Computed values

crystal  system  method  remark  result
bare diamond(100), with symmetric dimers (2×1)  Si atom (in Cl3Si; bonded to 3 Cl, and to C of the surface) of reacted SiCl4 (split into Cl3Si (on C) and Cl (on C)), coverage 0.99 per nm²  r²SCAN ΔSCF on r²SCAN+rVV10 geometries  its lab check passed, but had no case like this; other products may be lower  core-level Si 2p3/2 binding energy (from the vacuum level of the adsorbate-free surface, calibrated to one measured line) 108.39 eV
polar Pca2₁ phase of ZrO2 with 12.5 cat.% Tb and compensating vacancies on 3.12% of O sites  0 GPa, Zr28Tb4O62 quasirandom supercell, single configuration  DFT (LDA)  a more distorted form of the stress-free polar phase is lower  mean static permittivity (at fixed strain) 29.4; static permittivity along the long axis a (at fixed strain) 20.7; static permittivity along b (at fixed strain) 26.3; static permittivity along the polar axis c (at fixed strain) 41.1